MACE-MPA-0 (machine-learned potential) run on monoclinic Y2TaNbO8 (P2), SL with (m, n) = (1, 1) finished: enthalpy of formation = -3.3 eV/atom
PBE+D3 run on BiSbTe3, two-dimensional crystal, bilayer, 180° twist, Te above subsurface Te (remark: doubtful) finished: E_vac − E_VBM = 4.9 eV
GGA-PBE run on trigonal TaNbCN (P3m1), SL with (m, n) = (4, 4) finished: volume per atom = 11 Å³/atom
PET-OMAD-S (machine-learned potential) run on tetragonal BaAl4 (I4/mmm) finished: volume per atom = 23 Å³/atom
GGA-PBEsol run on tetragonal Cu3Se2 (P4mm) finished: computed E_g = 0.0 eV
LDA run on zirconium nitride bromide, two-dimensional crystal (remark: doubtful: it includes the strain energy of another functional's geometry) finished: enthalpy of formation = -2.0 eV/atom
GGA-PBE run on monoclinic AlGaP2O8 (C2), SL with (m, n) = (2, 2) finished: directionally averaged hole effective mass (harmonic mean) = 2.946 m0
LDA+SOC run on SiSSe, two-dimensional crystal, two monolayers stacked with a 180° twist, selenium above silicon finished: computed E_g = 0.2 eV
HSE03 run on orthorhombic InGaAsP (Pmm2), SL with (m, n) = (1, 1) (remark: doubtful: differences from other cells or methods may come from unequal k-meshes, smearings or other settings) finished: computed E_g = 1.1 eV
PET-OMat-S (machine-learned potential) run on trigonal PtNi2Cu (P3m1) finished: enthalpy of formation = 0.0 eV/atom
HSE06@PBE run on molybdenum ditelluride, two-dimensional crystal, two monolayers stacked with a 180° twist, tellurium above tellurium finished: computed minimum direct band gap = 1.519 eV
PET-OMat-S+D3(BJ) (machine-learned potential) run on MgSn2Br6 (P-31m) finished: enthalpy of formation = -1.2 eV/atom